hexagonal CeCsTeS [P-6m2, hexagonal]; r2SCAN+rVV10; electron density of states mass: 5.1 m_e; effective density of conduction states at 300 K: 2.8e+20 per cm³; distance to the next conduction band of its spin: 0.00 eV; hole density of states mass: 26 m_e; effective density of valence states at 300 K: 3.2e+21 per cm³; distance to the next valence band of its spin: 0.00 eV
monoclinic Co<sub>2</sub>NiSiO<sub>4</sub> [Cm, monoclinic]; r2SCAN+U; electron density of states mass: 0.35 m_e; effective density of conduction states at 300 K: 5.2e+18 per cm³; distance to the next conduction band of its spin: 3.88 eV; distance to the conduction bottom of the other spin: 0.89 eV; hole mass: 3.2 m_e; hole density of states mass: 3.2 m_e
monoclinic NbHfBi<sub>3</sub>O<sub>9</sub> [P2<sub>1</sub>, monoclinic]; r²SCAN; electron density of states mass: 0.82 m_e; effective density of conduction states at 300 K: 1.9e+19 per cm³; distance to the next conduction band: 0.01 eV; hole mass: 3.6 m_e; hole density of states mass: 5.9 m_e; effective density of valence states at 300 K: 3.6e+20 per cm³
monoclinic NiCu<sub>2</sub>O<sub>4</sub> [C2/m, monoclinic]; r2SCAN+U; electron density of states mass: 4.2 m_e; effective density of conduction states at 300 K: 2.2e+20 per cm³; distance to the next conduction band of its spin: 0.01 eV; hole mass: 3.1 m_e; hole density of states mass: 4.2 m_e; effective density of valence states at 300 K: 2.2e+20 per cm³
cubic Mg<sub>4</sub>P<sub>6</sub>N<sub>12</sub>Se [I-43m, cubic]; r²SCAN; electron density of states mass: 0.47 m_e; effective density of conduction states at 300 K: 8e+18 per cm³; distance to the next conduction band: 0.56 eV; hole mass: 7.2 m_e; hole density of states mass: 18 m_e; effective density of valence states at 300 K: 2e+21 per cm³
monoclinic Cr<sub>3</sub>InS<sub>5</sub> [C2/m, monoclinic]; r²SCAN; electron density of states mass: 4.8 m_e; effective density of conduction states at 300 K: 2.6e+20 per cm³; distance to the next conduction band of its spin: 0.01 eV; hole mass: 3.9 m_e; hole density of states mass: 4.3 m_e; effective density of valence states at 300 K: 2.2e+20 per cm³
Cs2KLaBr6 [P21/c]; r2SCAN+rVV10; electron density of states mass: 34 m_e; effective density of conduction states at 300 K: 4.9e+21 per cm³; distance to the next conduction band: 0.00 eV; hole mass: 19 m_e; hole density of states mass: 14 m_e; effective density of valence states at 300 K: 1.3e+21 per cm³
SrMgAsH [P4/nmm]; r²SCAN; electron density of states mass: 0.66 m_e; effective density of conduction states at 300 K: 1.4e+19 per cm³; distance to the next conduction band: 0.00 eV; hole mass: 1.1 m_e; hole density of states mass: 2.5 m_e; effective density of valence states at 300 K: 1e+20 per cm³
monoclinic Bi<sub>2</sub>DyRb<sub>3</sub>Te<sub>6</sub> [C2/m, monoclinic]; r2SCAN+rVV10; electron density of states mass: 0.80 m_e; effective density of conduction states at 300 K: 1.8e+19 per cm³; distance to the next conduction band: 0.40 eV; hole mass: 1.0 m_e; hole density of states mass: 5.9 m_e; effective density of valence states at 300 K: 3.6e+20 per cm³
MnPdAsO6 [C2/c]; r2SCAN+U; electron density of states mass: 1.9 m_e; effective density of conduction states at 300 K: 6.3e+19 per cm³; distance to the next conduction band of its spin: 0.38 eV; distance to the conduction bottom of the other spin: 1.27 eV; hole mass: 2.2 m_e; hole density of states mass: 2.3 m_e
triclinic Ti<sub>5</sub>VP<sub>6</sub>O<sub>24</sub> [P1, triclinic]; r2SCAN+U; electron density of states mass: 21 m_e; effective density of conduction states at 300 K: 2.4e+21 per cm³; distance to the next conduction band of its spin: 0.02 eV; hole density of states mass: 16 m_e; effective density of valence states at 300 K: 1.6e+21 per cm³; distance to the next valence band of its spin: 0.31 eV
monoclinic AcLaRb<sub>2</sub>Se<sub>4</sub> [P2/m, monoclinic]; r2SCAN+rVV10; electron density of states mass: 1.0 m_e; effective density of conduction states at 300 K: 2.6e+19 per cm³; distance to the next conduction band: 0.03 eV; hole mass: 1.3 m_e; hole density of states mass: 2.3 m_e; effective density of valence states at 300 K: 8.6e+19 per cm³
trigonal RhPaSbH [P3m1, trigonal]; r²SCAN; electron density of states mass: 9.0 m_e; effective density of conduction states at 300 K: 6.8e+20 per cm³; distance to the next conduction band: 0.08 eV; hole mass: 1.3 m_e; hole density of states mass: 3.3 m_e; effective density of valence states at 300 K: 1.5e+20 per cm³
K3TmF6 [P21/c]; r²SCAN; electron density of states mass: 0.57 m_e; effective density of conduction states at 300 K: 1.1e+19 per cm³; distance to the next conduction band: 1.75 eV; hole mass: 25 m_e; hole density of states mass: 23 m_e; effective density of valence states at 300 K: 2.7e+21 per cm³
rhombohedral PuY<sub>3</sub>Rb<sub>4</sub>O<sub>8</sub> [R-3m, rhombohedral]; r²SCAN; electron density of states mass: 0.37 m_e; effective density of conduction states at 300 K: 5.7e+18 per cm³; distance to the next conduction band of its spin: 0.14 eV; distance to the conduction bottom of the other spin: 0.21 eV; hole mass: 31 m_e; hole density of states mass: 6.5 m_e
Sr2LaV3O9 [C2/m]; r2SCAN+U; electron density of states mass: 3.4 m_e; effective density of conduction states at 300 K: 1.6e+20 per cm³; distance to the next conduction band of its spin: 0.01 eV; hole mass: 2.1 m_e; hole density of states mass: 9.6 m_e; effective density of valence states at 300 K: 7.4e+20 per cm³